Simulation summary

Compound & Symmetry & System & Functional & Remark & Result \\
\hline
SrTeS3 & Pna21 & - & HSE06 with spin-orbit coupling & - & difference between the direct and fundamental band gaps (HSE06+SOC) 0.00 eV; spin–orbit lowering of the HSE06 gap E$_{g}$ 0.09 eV \\
monoclinic AgW$_{23}$N$_{48}$ & C2 & - & r2SCAN & - & atomic volume 20 A^3/atom \\
orthorhombic ZnInAlO$_{4}$ & Imma & - & HSE06 & - & calculated lowest direct bandgap 3.87 eV \\
Sr16Ge15VO48 & Fm-3m & - & r2SCANh & - & atomic volume 11 A^3/atom \\
Ga2AlAsTe3 & Cm & - & HSE06 & - & atomic volume 29 A^3/atom \\
orthorhombic BaSi$_{2}$O$_{5}$ & Cmce & - & DD-r2SCANH with spin-orbit coupling & - & calculated bandgap 7.7 eV \\
cubic ordered Ta$_{0.75}$Nb$_{0.25}$C & Pm-3m & neutral C vacancy (V$_{C}$), C-rich growth conditions & r2SCAN & - & ΔE$_{f}$ 0.3 eV \\
orthorhombic Gd$_{2}$ZrO$_{5}$ & Pnma & - & r2SCAN & the magnetic order is undecided & net magnetization 0.0 Bohr magnetons per atom \\
titanite-type CaSi2O5 & C2/c & - & r2SCAN+rVV10 & - & surface energy γ of the lowest-energy face in its most stable termination 0.77 J/m2 \\
monoclinic Cs$_{5}$Ga$_{3}$Se$_{7}$ & C2/m & - & r2SCAN+rVV10 & - & incompressibility 18 GPa \\
orthorhombic La$_{4}$ZnTe$_{3}$ & Cmmm & - & r2SCAN+rVV10 & - & calculated bandgap 0.0 eV \\
Sn5Se6 & C2/m & - & r2SCAN+rVV10 & - & G-modulus 21 GPa; Young's modulus (Y) 55 GPa \\
orthorhombic NiPdGe$_{2}$ & Pmc2$_{1}$ & - & r2SCAN & - & transport spin polarization (negative if minority spins dominate) 0.00 %; minimum plasma frequency over all directions 4.18 eV; intraband plasma frequency maximised over crystal directions 5.20 eV; ρλ product 15.2 10⁻¹⁶ Ω m²; ρ × λ (best axis) 12.6 10⁻¹⁶ Ω m²; resistivity scaling figure of merit ρ$_{0}$ × λ (worst axis) 20.8 10⁻¹⁶ Ω m² \\
trigonal Sr$_{2}$SBr$_{2}$ & P-3m1 & Cl at the S position (Cl$_{S}$) & a hydrogen-like model (on r2SCAN+rVV10's band mass) & a hydrogen-like estimate & donor level below the CBM (HSE06) 0.19 eV; HSE06 ionization energy of the deepest defect level, measured from the nearer band edge 0.19 eV \\
minrecordite (CaZn(CO$_{3}$)$_{2}$) & - & - & r2SCAN+rVV10 & - & G-modulus 43 GPa; Young's modulus (Y) 114 GPa \\
hexagonal Ni$_{2}$Ta$_{9}$S$_{6}$ & P-62m & - & r2SCAN+rVV10 & - & G-modulus 69 GPa; Young's modulus (Y) 178 GPa \\